{"formula": "ullmannite-type BiIrSe", "case": "no spin", "xc": "r²SCAN", "volume per atom [Å³/atom]": 21.3}
{"formula": "SrPbHgWO6", "sg": "R3", "xc": "r²SCAN", "volume per atom [Å³/atom]": 14.8}